Calculated properties

formula, symmetry, theory, remark, energy of mixing from KZnF3 and RbZnF3 in the Pm-3m structure [meV/atom]
ordered Rb0.5K0.5ZnF3, "Fm-3m, no. 225", WC, doubtful: it includes the strain energy of another functional's geometry, 1.578